According to DFT-PBEsol, tetragonal FeCo4Ge3 (P4/mmm) has a lowest optical phonon frequency at Γ (imaginary shown as negative) of 67.47 1/cm.

According to r²SCAN+rVV10, 2H-YCuO2 (+1% biaxial strain in the (0001) plane) has an average volume per atom of 15.4 Å³/atom.

According to DFT-HSE06, tetragonal In2Al3N5 (I-4m2) has a calculated E_gap of 2.25 eV.

According to DFT-r2SCAN, AlTaO4 (C2/c) (remark: doubtful; without LO-TO splitting) has an ω_max(Γ) of 835 1/cm.

At the PET-MAD-S 1.6+D3(BJ) (machine-learned potential) level, tetragonal Ba2Ag2SeTeH2 (P4mm) (on the lattice of Ba2Ag2SeTeF2) (remark: without LO-TO splitting) shows an ω_max(Γ) of 819 1/cm.

According to PET-OMAD-S (machine-learned potential), MgCu2HfTe4 (I-42m) (-3% biaxial strain in the (001) plane, other dimensions held) has an E_strained − E_unstrained of 18.29 meV/atom and an average in-plane stress (σxx + σyy)/2 (tensile > 0) of -3.570 GPa.

At the PET-MAD-S 1.6 (machine-learned potential) level, cubic Zr4BN3 (Pm-3m) shows an average volume per atom of 12.7 Å³/atom.

At the MS-B86bl level, rhombohedral CaFe2HfO6 (R3) (remark: not the ground state) shows a net magnetization of 1.00 Bohr magnetons per atom.

At the HISS level, monoclinic InGaNSb (Pm) (on the lattice of InGaNAs) shows a mean density of states in a window of roughly ±0.2 eV centred on EF of 0.210 states/eV per atom.

At the DFT-PBEsol level, tetragonal Ta4AlW5 (P4/mmm) shows a lowest optical phonon frequency at Γ (imaginary shown as negative) of 47.87 1/cm.

According to DFT-r2SCAN, anti-CdI2-type Ti2O (P-3m1) (+1.5% shear strain between [11-20] and [1-100]) (remark: without LO-TO splitting) has an ω_max(Γ) of 499 1/cm.

According to optB88-vdW, hexagonal WHf3Te8 (P-6m2) has an average volume per atom of 30.7 Å³/atom.

According to DFT-HSE06, orthorhombic Nb3C (Immm) has a calculated E_gap of 0.00 eV.

At the DFT-HSE06 level, tetragonal Ni2Ag2Zn (I4/mmm) shows a calculated E_gap of 0.00 eV.

According to DFT-PBEsol, Hg2SeTe (P3m1) has a lowest optical phonon frequency at Γ (imaginary shown as negative) of 16.82 1/cm.

According to MACE-MPA-0 (machine-learned potential), cubic PtCu2 (Fm-3m) has a formation enthalpy of 0.28 eV/atom.